DFT results

t-HfO₂ (001) slab in vacuum (P42/nmc, 2 cation layers), Miller indices referred to a 3.6 × 3.6 × 5.2 Å cell, 2 H₂O adsorbed per 25 Å² surface cell on each side by r2SCAN+rVV10 (remark: not checked against measurements; it may have no barrier to the lower form; only metastable) → energy with respect to the bulk monoclinic (P21/c) phase and isolated H₂O at 0 K 135.7 meV per cation, energy relative to the most stable structure found for this film 170 meV per cation